Computed values

Calculations on antipolar orthorhombic (Pbca) HfO2 with Gd on 3.12% of the cation sites and Nb on 3.12% of the cation sites (stress-free, one quasi-random Hf30GdNbO64 cell) with LDA (remark: not checked against measurements) yield an energy relative to the polar Pca21 phase of -18.9 meV per formula unit.

With LDA, we obtain for Ti-doped m-HfO₂ (P21/c), 3.12 cat% Ti (fully relaxed, single Hf₃₁TiO₆₄ SQS) (remark: not checked against measurements) an energy relative to the polar Pca21 phase of -51.7 meV per formula unit.

Calculations on Hf₀.₅Zr₀.₅O₂ + 6.25 at.% Ca (cation basis), orthorhombic Pbca, antipolar, with 3.12% of O sites empty to balance the dopant charge (fully relaxed, single Hf₁₅Zr₁₅Ca₂O₆₂ SQS) with PBEsol (remark: not checked against measurements) yield an energy relative to the polar Pca21 phase of -14.8 meV per formula unit.

Calculations on monoclinic (P21/c) ZrO2 with Ce on 12.5% of the cation sites, with the dopants filling adjacent cation planes in turn, normal to the polar phase's c axis (stress-free, Zr28Ce4O64 cell) with HSE06 on r2SCAN+rVV10 geometries (remark: not checked against measurements) yield an energy relative to the polar Pca21 phase of -35.8 meV per formula unit.

Calculations on antipolar orthorhombic (Pbca) ZrO2 with Y on 6.25% of the cation sites, Ce on 3.12% of the cation sites and compensating vacancies on 1.56% of the O sites (stress-free, one quasi-random Zr29Y2CeO63 cell) with r2SCAN (remark: not checked against measurements) yield an energy relative to the polar Pca21 phase of -3.4 meV per formula unit.

Calculations on N-doped monoclinic Hf₀.₅Zr₀.₅O₂ (P21/c) with N on 3.12% of anion sites and charge-compensating vacancies on 1.56% of O sites (fully relaxed, single Hf₁₆Zr₁₆O₆₁N₂ SQS) with r2SCAN+rVV10 (remark: not checked against measurements) yield an energy relative to the polar Pca21 phase of -48.9 meV per formula unit.

With HSE06 on r2SCAN+rVV10 geometries, we obtain for antipolar Pbca-ZrO₂ with 25% of the host cations replaced by cerium (fully relaxed, single Zr₂₄Ce₈O₆₄ SQS) (remark: not checked against measurements; the polar phase is strongly distorted) an energy relative to the polar Pca21 phase of 9.7 meV per formula unit.

With HSE06 on r2SCAN+rVV10 geometries, we obtain for antipolar orthorhombic (Pbca) HfO2 with Al on 12.5% of the cation sites and compensating vacancies on 3.12% of the O sites, with the dopants clustered on neighbouring sites (stress-free, Hf28Al4O62 cell) (remark: not checked against measurements) an energy relative to the polar Pca21 phase of 1.0 meV per formula unit.

Calculations on Ce-doped m-HfO₂ (P21/c), 6.25 cat% Ce (fully relaxed, single Hf₃₀Ce₂O₆₄ SQS) with PBEsol (remark: not checked against measurements) yield an energy relative to the polar Pca21 phase of -45.4 meV per formula unit.

Calculations on antipolar orthorhombic (Pbca) HfO2 with Al on 3.12% of the cation sites and F on 1.56% of the anion sites (stress-free, one quasi-random Hf31AlO63F cell) with HSE06 on r2SCAN+rVV10 geometries (remark: not checked against measurements) yield an energy relative to the polar Pca21 phase of -2.2 meV per formula unit.

With r2SCAN+rVV10, we obtain for antipolar orthorhombic HfO₂ (space group Pbca) in which zirconium substitutes for 75% of the cations by filling consecutive cation layers one at a time (layers normal to b of the polar phase) (σ = 0, Zr₂₄Hf₈O₆₄ supercell) (remark: not checked against measurements) an energy relative to the polar Pca21 phase of -15.3 meV per formula unit.

With r2SCAN, we obtain for oxygen-deficient antipolar Pbca Hf₀.₅Zr₀.₅O₂ with cation fractions of 3.12% Y and 3.12% Sc compensated by vacancies at 1.56% of the oxygen positions (fully relaxed, single Hf₁₅Zr₁₅YScO₆₃ SQS) (remark: not checked against measurements) an energy relative to the polar Pca21 phase of -9.8 meV per formula unit.

Calculations on La,Ce-codoped m-HfO₂ (P21/c), 12.5% La and 6.25% Ce per cation site, compensating V_O on 3.12% of O sites (fully relaxed, single Hf₂₆La₄Ce₂O₆₂ SQS) with r2SCAN (remark: not checked against measurements; the polar phase is strongly distorted) yield an energy relative to the polar Pca21 phase of 24.9 meV per formula unit.

Calculations on Fe-doped tetragonal (P42/nmc) Hf₀.₅Zr₀.₅O₂ with Fe on 6.25% of cation sites and compensating vacancies on 1.56% of O sites (fully relaxed, single Hf₁₅Zr₁₅Fe₂O₆₃ SQS) with r2SCAN+rVV10 (remark: this method missed its lab check) yield an energy relative to the polar Pca21 phase of 28.3 meV per formula unit.

With r2SCAN+rVV10, we obtain for P21/c monoclinic Hf₀.₅Zr₀.₅O₂ with cation-site Nb (12.5%) and anion-site N (6.25%) (fully relaxed, single Hf₁₄Zr₁₄Nb₄O₆₀N₄ SQS) (remark: not checked against measurements) an energy relative to the polar Pca21 phase of -50.2 meV per formula unit.

Calculations on Hf₀.₅Zr₀.₅O₂ + 12.5 at.% Y (cation basis), orthorhombic Pbca, antipolar, with 3.12% of O sites empty to balance the dopant charge (fully relaxed, single Hf₁₄Zr₁₄Y₄O₆₂ SQS) with r2SCAN+rVV10 (remark: not checked against measurements) yield an energy relative to the polar Pca21 phase of -2.3 meV per formula unit.